DFT results

compound  symmetry  system  theory  result
CV₂  P3̄m1  under uniaxial strain of +3% in the [0001] direction, other dimensions fixed  HSE  density of states within about 0.2 eV of the Fermi level 0.278 states/eV per atom; mean Fermi velocity 2.574 10⁵ m/s; energy relative to the unstrained cell 14.23 meV/atom; uniaxial stress, positive in tension 13.24 GPa
CaMgHgF₆  Imm2  -  r²SCAN  mean electron effective mass 0.61 electron masses